| compound | symmetry | functional | average distance from Sn to its 6 nearest neighbors [Å] |
|---|---|---|---|
| SnGe$_{3}$O$_{8}$ | Immm, No. 71 | DFT-r2SCAN | 2.020 |
| strontium stannate | C2/m, No. 12 | DFT-HSE06 | 2.089 |